Calculated properties

Crystal, Symmetry, Functional, Remark, Result
CsCl-type TmCd, -, r2SCAN, 4f moments left out, magnetization M 0.00 μB per atom
hexagonal Ce3Ni2Al3B, "P-62m, No. 189", r2SCAN, -, calculated density 6.32 g/cm3; formation energy with respect to competing phases 202 meV per atom; atomisation energy per atom 4.59 eV per atom; electronic DOS g(EF) 1.01 per eV per atom